- wurtzite GaN [P6<sub>3</sub>mc, #186], complex of Mn at the Ga position and a vacant Ga site, charge -2, spin 3/2, about Cs symmetry, nucleus: Ga with 4 N at 1.85 to 1.98 Å, 3.17 Å from the atom with the most spin, mean of 2 alike: DD-PBE0 on HSE06 geometries (remark: may be spin-contaminated; the isotropic part lacks core polarization) isotropic ⁶⁹Ga hyperfine coupling a 21.7 MHz, axial ⁶⁹Ga hyperfine coupling b (A∥ = a + 2b) 1.41 MHz
- zinc-blende AsGa [F-43m, #216], complex of B at the Ga position and a vacant As site, charge 0, spin 1/2, about Cs symmetry, nucleus: Ga with 4 As at 2.44 to 2.49 Å, 3.9 Å from the atom with the most spin, mean of 2 alike: DFT-HSE06 (remark: this charge is never the stable one; the isotropic part lacks core polarization) isotropic ⁶⁹Ga hyperfine coupling a 57.6 MHz, axial ⁶⁹Ga hyperfine coupling b (A∥ = a + 2b) 1.45 MHz
- monoclinic Ga<sub>2</sub>O<sub>3</sub>, Ir at the Ga position, charge +1, spin 1/2, on the Ga site with 6 O at a mean 2.00 Å, about Cs symmetry, nucleus: Ga with 6 O at 1.91 to 2.14 Å, 3.13 Å from the atom with the most spin, mean of 2 alike: r2SCAN on HSE06 geometries (remark: the isotropic part lacks core polarization; in a test radical the isotropic part was over 25% off the all-electron value) isotropic ⁶⁹Ga hyperfine coupling a 25.2 MHz, axial ⁶⁹Ga hyperfine coupling b (A∥ = a + 2b) 1.25 MHz
- zinc-blende GaP [F-43m], Cr on Ga's site, charge 0, spin 3/2, about C3v symmetry, nucleus: Ga with 4 P at 2.36 to 2.38 Å, 3.83 Å from the atom with the most spin, mean of 6 alike: r2SCAN on HSE06 geometries (remark: the isotropic part lacks core polarization; in a test radical the isotropic part was over 25% off the all-electron value) isotropic ⁶⁹Ga hyperfine coupling a 26.4 MHz, axial ⁶⁹Ga hyperfine coupling b (A∥ = a + 2b) 0.84 MHz